Al2OTi6 (space group #225), neutral oxygen vacancy defect, relative to the pure elements, supercell of 36 atoms
functional: DFT (PBEsol)
energy of formation: 6.01 eV

ordered NaGa0.5Al0.5O2 (space group #82)
functional: hybrid DFT (HSE06)
formation enthalpy: -2.33 eV/atom

OsV (space group #221)
functional: DFT (LDA)
atomic volume: 13.1 A^3/atom

Al2CaHf5N2 (space group #1), near configuration
functional: optB88-vdW
DOS within ~0.4 eV of EF: 0.553 states/eV per atom

FeCo5Al6 (space group Cmmm), (010) surface, 6.0 Å film
functional: DFT (LDA)
workfunction: 5.06 eV

FeCoHfSi2 (space group I-4m2), neutral Co-on-Fe antisite, 25-atom cell, from the pure elements
functional: r2SCAN+rVV10
energy of formation: -0.61 eV

CoFe6Pt (space group #139), aluminum dopant on a platinum site, sublattice concentration 1/4
functional: DFT (PBEsol)
DOS within ~0.4 eV of EF: 0.776 states/eV per atom
spin polarisation of the electronic states near the Fermi level: -33.81 %
total spin magnetic moment of the cell: 70.25 μB
largest atomic spin magnetic moment: 2.718 μB

ordered Hf0.5Zr0.5WC2 (space group #12), (010) face, 6.3 Å thick film
functional: hybrid DFT (HSE06)
remark: doubtful
DOS within ~0.2 eV of EF: 0.376 states/eV per atom